DFT results

When the lithium hafnium molybdenum oxide Li2HfMoO6 (space group #146) (under biaxial strain of +1.6% in the (0001) plane) is calculated with revPBE, the mean atomic volume is 12.5 A^3/atom.